1. O2Si (C2/c): AM05 electron effective mass 0.56 electron masses; vs expt.: O2Si (amorphous): electron mass 0.5 m_e (film, tunnelling effective mass, thermally grown thin oxide, Fowler-Nordheim tunnelling)
2. MoSe2, nanosheet: DFT (PBEsol) ionization energy 5.36 eV
3. Au3Cu3Sn2 (Amm2): r²SCAN+D3(BJ) volume 16.7 Å³ per atom
4. AsNbPTa (Pc), +1.6% biaxial strain in the (010) plane: DFT (PBE) energy relative to the unstrained cell 10.39 meV/atom, mean in-plane stress, positive in tension 6.152 GPa
5. HfNbO8Ti2 (Cmm2), -1% uniaxial strain along [100]: DFT (PBEsol) lattice constant a 6.552 Å, lattice constant b 6.685 Å, lattice constant c 6.104 Å, density 6.150 g/cm³, mean distance to the nearest neighbour 1.974 Å, shortest distance from O to its first shell of neighbours 1.931 Å
6. Ge3Sn3N8 (P-6): DFT-LDA electron effective mass 0.17 electron masses
7. As2CoMnSr (I-4m2): DFT (PBEsol) density of states within about 0.2 eV of the Fermi level 0.774 states/eV per atom, spin polarisation near the Fermi level -37.79 %, largest spin moment on one atom 1.612 μB
8. Al2Y3 (P42/mnm), +1.2% uniaxial strain along [001]: DFT (PBE) mean transverse strain -0.329 %
9. HfSe2 (P21/c), +1% biaxial strain in the (100) plane: r2SCAN meta-GGA energy relative to the unstrained cell 2.290 meV/atom, mean in-plane stress, positive in tension 1.567 GPa
10. CoNa4O8P2 (P-1): PBE+U lattice constant a 4.902 Å, lattice constant b 5.572 Å, lattice constant c 7.092 Å
11. LaO3Y (R-3c), at 3 GPa: DFT (PBEsol) electron effective mass 0.64 electron masses
12. Hf2ZrC3 (Fmmm): DFT (PBE) lattice constant a 4.667 Å, lattice constant b 4.668 Å, lattice constant c 14.01 Å, density 10.54 g/cm³, mean distance to the nearest neighbour 2.321 Å